DFT results

tetragonal Ti2Pd9Sb (P4/mmm) was studied in r²SCAN (remark: metallic, and in good metals electrons carry most of the heat), where its Pugh ratio (K/G) equals 2.49, its longitudinal wave velocity equals 5.11 km s⁻¹, its transverse sound velocity equals 2.62 km s⁻¹, its mean sound velocity v_m equals 2.93 km s⁻¹, its Debye temperature θ_D equals 352 K and its minimum lattice thermal conductivity equals 0.94 W/m·K.